Relaxed structures from a DFT study of these cases:
- rutile TiO2 with 1 Y for Ti and 1 interstitial Li in 16 formula units; lowest arrangement found, stress-free
- anatase TiO2 with 1 Y for Ti and 1 interstitial Li in 16 formula units; lowest arrangement found, stress-free

They can include metastable forms, forms that only their symmetry keeps from distorting, and reference structures, such as a clean host or a free molecule. Many lattices were held, and may come from another functional. Learned potentials proposed many of the starting structures, and made any amorphous part.

A crystal, started in the rutile structure (LiTi15YO32), loosely relaxed in PBEsol with the lattice free:
{"group": "Cm", "cell": {"a": 13.132, "b": 11.879, "c": 9.249, "beta": 134.5}, "sites": [["Li", "2a", 0.4974, 0.5, 0.2493], ["O", "2a", 0.1472, 0.5, 0.8003], ["O", "2a", 0.1606, 0, 0.8117], ["O", "2a", 0.1609, 0, 0.3016], ["O", "2a", 0.1695, 0.5, 0.3311], ["O", "2a", 0.3278, 0.5, 0.1832], ["O", "2a", 0.3354, 0, 0.6732], ["O", "2a", 0.3512, 0.5, 0.7005], ["O", "2a", 0.3524, 0, 0.1969], ["O", "4b", 0.0864, 0.1178, 0.4826], ["O", "4b", 0.0979, 0.3757, 0.499], ["O", "4b", 0.0994, 0.1246, 0.9958], ["O", "4b", 0.0995, 0.3524, 0.9914], ["O", "4b", 0.1565, 0.2508, 0.3087], ["O", "4b", 0.1576, 0.2484, 0.8008], ["O", "4b", 0.3437, 0.2496, 0.6954], ["O", "4b", 0.3477, 0.2512, 0.1966], ["O", "4b", 0.4024, 0.1416, 0.0079], ["O", "4b", 0.4061, 0.126, 0.5013], ["O", "4b", 0.409, 0.3719, 0.5126], ["O", "4b", 0.4122, 0.3832, 0.0161], ["Ti", "2a", 0.0039, 0, 0.9786], ["Ti", "2a", 0.0062, 0.5, 0.5058], ["Ti", "2a", 0.007, 0, 0.5376], ["Ti", "4b", 0.0148, 0.2436, 0.5096], ["Ti", "4b", 0.2403, 0.3738, 0.997], ["Ti", "4b", 0.2495, 0.3711, 0.4996], ["Ti", "4b", 0.2612, 0.1241, 0.4961], ["Ti", "4b", 0.2633, 0.1293, 0.0173], ["Ti", "4b", 0.4919, 0.2594, 0.9961], ["Y", "2a", 0.0068, 0.5, 0.0027]]}

A crystal, started in the rutile structure (1 Li, 32 O, 15 Ti and 1 Y atoms), relaxed in PBEsol with the lattice free:
49
Lattice="4.6433 4.6959 5.9406 4.6511 4.697 -5.9477 -4.5945 4.6481 -5.9416" pbc="T T T"
O 1.039 8.484 -10.35
O 1.107 8.419 -7.766
Ti 2.447 6.967 -7.437
Ti -2.384 6.876 -7.294
Ti 4.656 9.524 -5.951
O 1.329 6.247 -5.89
O -1.429 7.747 -5.905
O 3.164 7.988 -5.907
Y 0.281 9.112 -5.909
O 3.371 12.579 -5.881
Ti 0.02 4.827 -5.826
Ti 4.766 13.917 -5.844
O 1.002 3.825 -4.467
O 3.721 5.579 -4.464
Ti 2.468 7.068 -4.413
O 5.554 8.488 -4.439
O 3.772 10.266 -4.394
Ti 2.38 11.679 -4.432
O -0.903 5.482 -4.324
O 1.084 8.344 -4.067
Li -2.277 4.627 -3.095
Ti 4.422 4.603 -2.961
O -1.285 3.091 -2.948
O 3.194 3.237 -2.909
Ti 0.315 4.704 -2.911
O 1.51 6.063 -2.901
O 6.045 6.251 -2.911
O 3.356 7.89 -2.902
Ti 4.716 9.412 -2.905
O 6.093 10.746 -2.937
Ti 0.095 9.33 -2.831
O -0.872 5.521 -1.51
O 3.724 5.587 -1.539
Ti 6.922 7.166 -1.459
O 0.927 3.755 -1.377
Ti 2.508 7.047 -1.409
O 1.019 8.437 -1.388
O 5.612 8.537 -1.399
O 3.729 10.219 -1.449
O 1.441 6.094 0.037
O 6.161 6.243 0.036
O 1.369 1.416 0.081
O 3.32 7.858 0.07
Ti 2.486 6.86 1.525
Ti 2.24 2.482 1.569
O 3.733 5.53 1.642
O 3.24 3.279 3.022
O 6.027 6.157 2.999
O 3.737 5.572 4.567

A crystal, started in the rutile structure (1 Li, 32 O, 15 Ti and 1 Y atoms), relaxed in r2SCAN+rVV10 with the lattice free:
49
Lattice="4.6292 4.6829 5.9619 4.6375 4.6837 -5.9692 -4.588 4.6422 -5.9627" pbc="T T T"
O 1.036 8.468 -10.386
O 1.109 8.409 -7.793
Ti 2.431 6.944 -7.469
Ti -2.375 6.87 -7.329
Ti 4.63 9.485 -5.97
O 1.319 6.241 -5.91
O -1.434 7.731 -5.922
O 3.158 7.973 -5.925
Y 0.275 9.092 -5.93
O 3.361 12.551 -5.903
Ti 4.754 13.89 -5.866
Ti 0.004 4.795 -5.847
O 1.002 3.822 -4.479
O 3.707 5.564 -4.478
O 5.538 8.467 -4.454
Ti 2.446 7.042 -4.435
O 3.755 10.244 -4.409
Ti 2.373 11.655 -4.449
O -0.915 5.47 -4.342
O 1.082 8.332 -4.081
Li -2.276 4.617 -3.102
O -1.275 3.092 -2.958
Ti 4.418 4.608 -2.968
O 3.191 3.232 -2.917
Ti 0.301 4.686 -2.92
O 1.497 6.05 -2.911
O 6.019 6.229 -2.922
O -1.355 7.908 -2.932
O 3.349 7.873 -2.911
Ti 4.686 9.371 -2.914
O 6.073 10.723 -2.948
Ti 0.084 9.312 -2.846
O -0.883 5.512 -1.512
O 3.706 5.574 -1.544
Ti 6.911 7.142 -1.462
O 3.713 10.197 -1.452
O 0.925 3.749 -1.385
Ti 2.487 7.029 -1.414
O 1.012 8.421 -1.394
O 5.6 8.52 -1.405
O 1.433 6.083 0.038
O 6.141 6.235 0.039
O 1.362 1.413 0.075
O 3.315 7.845 0.066
Ti 2.466 6.842 1.534
Ti 2.234 2.464 1.57
O 3.717 5.518 1.648
O 6.008 6.143 3.012
O 3.723 5.555 4.583

A crystal, started in the rutile structure (1 Li, 32 O, 15 Ti and 1 Y atoms), relaxed in LDA with the lattice free:
49
Lattice="4.5837 4.6337 5.8991 4.5948 4.636 -5.9098 -4.5473 4.5994 -5.9011" pbc="T T T"
O 1.039 8.378 -10.276
O 1.106 8.324 -7.726
Ti 2.394 6.874 -7.392
Ti -2.346 6.809 -7.267
O 1.301 6.2 -5.855
O -1.422 7.669 -5.865
O 3.122 7.915 -5.863
Y 0.297 8.978 -5.864
Ti 4.567 9.382 -5.903
Ti -0.031 4.722 -5.799
O 3.327 12.425 -5.849
O 0.992 3.792 -4.447
O 3.675 5.509 -4.442
Ti 2.402 6.954 -4.4
O 5.482 8.382 -4.423
O 3.718 10.15 -4.356
Ti 2.357 11.547 -4.399
O -0.916 5.43 -4.291
O 1.074 8.243 -4.016
Li -2.254 4.574 -3.069
O -1.244 3.071 -2.931
O 3.156 3.213 -2.881
Ti 0.284 4.614 -2.892
Ti 4.388 4.59 -2.937
O 1.489 5.981 -2.877
O 5.944 6.159 -2.898
O 3.325 7.791 -2.881
Ti 4.642 9.24 -2.89
O 6.028 10.614 -2.923
Ti 0.061 9.235 -2.819
O -0.889 5.464 -1.509
O 3.684 5.516 -1.506
O 0.908 3.712 -1.358
Ti 2.444 6.945 -1.406
Ti 6.853 7.051 -1.443
O 1.005 8.332 -1.383
O 5.547 8.437 -1.383
O 3.674 10.104 -1.449
O 1.416 6.028 0.035
O 6.076 6.167 0.038
O 1.356 1.395 0.078
O 3.284 7.787 0.064
Ti 0.125 9.115 0.096
Ti 2.226 2.426 1.548
Ti 2.429 6.778 1.517
O 3.691 5.459 1.616
O 3.195 3.236 2.999
O 5.942 6.089 2.974
O 3.691 5.502 4.546
